HSE06 ΔSCF on r²SCAN+rVV10 geometries run on Si(100)-(2×1), with one H on each dimer atom, Cl atom (in Cl3Ga; bonded to Ga, and to Si of the surface) of reacted GaCl3 (inserted into a surface Si-Si bond), coverage 0.85 per nm² (remark: its lab check passed, but had no case like this; other products may be lower) finished: Cl 2p3/2 XPS binding energy referred to the vacuum level of the surface before adsorption and calibrated to a single measured peak = 204.44 eV
harmonic transition-state theory on rev-vdW-DF2 run on elementary step Al(N(CH3)2)3Cl* → Al(N(CH3)2)2Cl* + N(CH3)2* over the Al–Co-terminated (110) surface of CoAl (remark: this method missed its lab check on barriers; the program warned about an electronic state) finished: lg(k_fwd/s⁻¹) at 200 °C = 8.4, lg(k_fwd/s⁻¹) at 300 °C = 9.1, lg(k_fwd/s⁻¹) at 400 °C = 9.5, 300 °C reverse rate constant per site at unit coverages, log10(k/s⁻¹) = 2.1
rev-vdW-DF2//r²SCAN+rVV10 run on pristine W(110), full inhibitor layer of bis(dimethylamino)dimethylsilane (bound by SiMe2(NMe2)2 → SiC4H12N* + C2H6N*), surface cell area 1.48 nm², 1.3 molecules nm⁻² (remark: r2SCAN+rVV10 missed its lab check on layers' densities and losses) finished: total reaction energy of the layer divided by its number of molecules = -2.78 eV, ΔE for re-adding the most weakly bound molecule to the layer = -2.55 eV
r²SCAN run on reduced-density amorphous InGaZnO4 (ρ = 5.24 g cm⁻³), O atom (bonded to 1 In and 2 Ga at 1.89 to 2.19 Å), quenched, defect-free, sample ID 4 (remark: such values missed their lab check; a learned potential made the glass) finished: ¹⁷O quadrupole coupling constant (C_Q) = 5.36 MHz, electric field gradient asymmetry parameter = 0.34
r²SCAN with HSE06 band edges run on cubic diamond (C), Au interstitial (Au_i), under the most favourable growth conditions for the dopant, Δμ_Au = 0 eV relative to the elemental phase (remark: a lower state may be missing; not converged with the cell's size; not checked against measurements) finished: formation energy in the 0 charge state with the Fermi level at the valence band maximum = 24.27 eV
r²SCAN+rVV10 run on europium-doped HfO2 in the polar Pca2_1 phase, Eu on 12.5% of cation sites with compensating V_O on 3.12% of O sites, zero stress, single Hf28Eu4O62 SQS, single domain, axis 1 ∥ long axis, axis 3 ∥ P (fluorite reference) (remark: not checked against measurements) finished: d33 piezoelectric coefficient = -1.5 pm/V, d31 piezoelectric coefficient = 1.9 pm/V, d32 piezoelectric coefficient = -3.1 pm/V, d15 piezoelectric coefficient = 4.4 pm/V, d24 piezoelectric coefficient = 8.3 pm/V, effective d33,f of a film clamped by its substrate, along c = -2.01 pm/V
harmonic transition-state theory on optB88-vdW//rev-vdW-DF2 run on reaction Ti(C6H6)* → Ti(cyclo[CCHCHCHCHCH])* + H* on Si-terminated TiSi(210) (axes b < c < a) (remark: the same calculation in rev-vdW-DF2 missed its lab check on barriers; the barrier may be too low, as DFT didn't follow the whole path) finished: lg(k_fwd/s⁻¹) at 200 °C = 2.3, lg(k_fwd/s⁻¹) at 300 °C = 4.1, lg(k_fwd/s⁻¹) at 400 °C = 5.4, 300 °C reverse rate constant per site at unit coverages, log10(k/s⁻¹) = 4.0
transition-state theory on rev-vdW-DF2 run on single Si adatom on θ-TaN(0001), with a full layer of NH in the places of the next N (remark: the same calculation in r2SCAN+rVV10 missed its lab check on barriers; an idealized termination; the prefactor is assumed, and may be tenfold off) finished: hopping rate per path in the easiest direction at 25 °C = 19 s⁻¹, hopping rate per path in the easiest direction at 100 °C = 4900 s⁻¹, hopping rate per path in the easiest direction at 250 °C = 3e+06 s⁻¹, hopping rate per path in the easiest direction at 400 °C = 1.1e+08 s⁻¹
binary-encounter-Bethe (BEB) theory on Hartree-Fock orbitals with an ωB97M-V threshold run on gaseous GeF4(NMe3), name: tetrafluoro(trimethylamine)germanium (remark: not checked against measurements) finished: kiz (Maxwellian, Te = 2 eV) = 6.3e-17 m³/s, kiz (Maxwellian, Te = 3 eV) = 8.5e-16 m³/s, kiz (Maxwellian, Te = 5 eV) = 8.9e-15 m³/s, kiz (Maxwellian, Te = 10 eV) = 6.8e-14 m³/s
RPBE run on nitrogen segregated at the Mo(110)∥Ti(0001) coincidence interface, solute coverage 1 atom per 1.05 nm², 15:14 coincidence cell, 0.4° rotation, Ti strained 1.4% and -0.6% (remark: the same calculation in r2SCAN missed its lab check; an idealized interface, with no sites tried inside the Ti; the partner has distorted; the host has moments that may be an artifact) finished: Rice-Wang embrittlement energy per solute atom, signed negative for embrittlers and positive for cohesion enhancers, solute ending up on the Mo fracture surface = 0.97 eV
r²SCAN run on Si substituting for W at the coincidence interface of tetragonal WSi2(110) with N-terminated TiN(111), most stable site, one antisite atom per 0.71 nm², matched at 4:9 surface cells, rotated by 0.2°, TiN strained by 1.2% and 0.4% (remark: an idealized interface, with no sites tried inside the TiN) finished: distance from the Si antisite atom to the nearest N atom = 1.83 angstrom, Si antisite Bader charge = 2.06 e, Voronoi polyhedron volume, Si antisite = 11.8 Å3
r²SCAN run on monoclinic HfO2 (space group P21/c), C on O's site, on the O site with 3 Hf neighbours at a mean 2.08 Å, net spin 0 μB at charge +2 and 1 μB at charge +1, in a metastable form at charge +2 (remark: one charge is never the lowest (negative U); the spin is unsure; a lower electronic state was found; the host also self-traps holes; such energies were too low in their lab check) finished: vertical transition energy for radiative hole capture, initial charge state +1 = 0.75 eV, vertical photoionization energy for hole emission from charge state +2 = 3.08 eV
LAK on r²SCAN geometries run on In-Ga-Zn oxide (amorphous, 4:2:3 metal atomic ratio), O atom (bonded to 1 In, 1 Ga and 1 Zn; 3.99 Å from the defect) at an O vacancy holding one H (charge +1; as H on metal; the missing O was bonded to 3 In and 1 Zn; nearest metals In at 1.9 Å, Zn at 2.0 Å, In at 2.5 Å, In at 3.1 Å and Zn at 3.5 Å) (remark: such values missed their lab check; a learned potential made the glass) finished: ¹⁷O quadrupole coupling constant (C_Q) = 3.92 MHz
optB88-vdW//rev-vdW-DF2 run on reaction Ru(acac)3(g) + 9 H2O(g) → Ru(s) + 15 CO(g) + 39/2 H2(g), acac: acetylacetonate (remark: this method missed its lab check, putting depositions too far uphill) finished: ZPE-uncorrected reaction energy (electronic energies only) = 23.06 eV, reaction Gibbs energy at 200 °C with all gaseous species at partial pressures of 1 bar = 2.51 eV, reaction Gibbs energy at 300 °C with all gaseous species at partial pressures of 1 bar = -0.82 eV, reaction Gibbs energy at 400 °C with all gaseous species at partial pressures of 1 bar = -4.17 eV
PBE0-D3(BJ)//ωB97X-D3(BJ) run on vapor-phase Ge(OH)4 splitting into neutral Ge(OH)3 and OH fragments (remark: not checked against measurements) finished: ΔE_diss(0 K) = 4.29 eV
r²SCAN+rVV10 run on β-ZrF4(100) with one extra ZrF4 unit, ligand transfer F* + SiCl4 → Cl* + SiFCl3, which hands Cl to the added Zr atom (originally bonded to 6 F), 1.54 nm² supercell (remark: this method missed its lab check on barriers) finished: activation barrier relative to the adsorbed state = 0.63 eV, ETS − E_separated reactants = 0.17 eV, reverse activation energy from the adsorbed products = 0.93 eV, largest cumulative energy rise from any state to a later one on the reaction and desorption pathway = 0.63 eV